Computed values

Within ωB97M-V/SMD//B3LYP-D4 with no outer waters, the [Zn(C6H5O7)(H2O)3]⁻ anion in water (octahedral, singlet, ligand bound by 1 alcohol OH and 2 carboxyl O, protonated at coordinated alcohol O; ligand, in any protonation state: citrate) is found to have a lowest Wiberg bond index (WBI) among the Zn–carboxyl O bonds of 0.12, a Zn–O(ligand carboxyl) Wiberg bond order (max.) of 0.13, a Wiberg bond order from Zn to the ligand's alcohol OH of 0.10, a smallest Wiberg bond order among the Zn–OH2 bonds of 0.10 and a largest Wiberg index between zinc and any aqua ligand of 0.11.